Simulation summary

Calculations on a surface Ir atom (bonded to H and 9 Ir, and to Si of the adsorbate; 1.1 Å below the adsorbate-free surface's top heavy atom; one of 4 alike) beside reacted Si2H6 (split into HOSi (with O from the slab, on Ir), 4 × H (on Ir) and SiH (on Ir and O)) on (2×2)-O_fcc/Ir(111) at θ_O = 0.25 (coverage 0.98 × 10¹⁴ cm⁻²) with PBEsol ΔSCF on r2SCAN+rVV10 geometries (remark: its lab check passed, but had no case like this; other products may be lower) yield a BE(Ir 4f7/2) relative to the Fermi edge with single-line experimental calibration of 60.68 eV and an Ir 4f7/2 CLS relative to the substrate component of -0.13 eV.